According to HSE06+D3(BJ), a sheet of Sb6S4Se2Te3 (space group Cm) (2 layers) (remark: doubtful) has an EA of 4.27 eV. According to HSE03+SOC, a Tl5F3Br2(010) slab (space group C2/m) (6.4 Å thin film) has an EA of 3.01 eV. At the GGA-PBEsol level, a Hg2ZnSe3(11-20) slab (space group P3m1) (4.2 Å thin film) shows an EA of 4.05 eV. According to r2SCAN+D4, a CdZn2SSe2(100) slab (space group I-4m2) (6.0 Å thin film) has an EA of 3.72 eV. According to DFT-LDA, the (100) surface of CuAsTe3 (space group Cmc21) (8.5 Å film) has an EA of 4.48 eV. According to HSE06 hybrid DFT, a BeZn3S4(100) slab (space group I-42m) (5.2 Å thin film) has an EA of 5.00 eV. According to optB88-vdW, a Ga5PAs2Sb2(100) slab (space group I-4m2) (4.1 Å thin film) has an EA of 4.16 eV. According to HISS, the (001) surface of NaSO4 (space group P-1) (11.5 Å film) has an EA of 1.45 eV. At the PBEsol+D3(BJ) level, a LiAlO2(110) slab (space group I41/amd) (6.9 Å thin film) shows an EA of 2.04 eV. According to MS1, a (010)-oriented slab of MgCdS2 (ca. 13 Å thick) has an EA of 3.69 eV. At the r2SCAN+D3(BJ) level, an isolated sheet of BiSbSe2Te (space group P21/m) (2-layer stack) shows an EA of 4.69 eV. At the DFT-LDA level, a (100)-oriented slab of KMnF3 (thickness ≈ 9 Å, H substituted for the outermost F) shows an EA of 2.78 eV. At the HSE03 level, a Mg2C3(010) slab (space group C2/m) (7.0 Å thin film) shows an EA of 2.28 eV. According to HSE06 hybrid DFT, the (11-20) surface of Li2SrSe2 (space group P-3m1) (10.7 Å film) has an EA of 1.83 eV. At the HISS+SOC level, the (010) surface of cotunnite HfO2 (space group Pnma) (9.9 Å film) shows an EA of 2.98 eV. In the lab, HfO2 (phase not stated) shows an electron affinity of 2.7 eV. According to DFT-LDA, an isolated sheet of ZnAs2F12 (space group P-1) (2-layer stack) has an EA of 6.45 eV.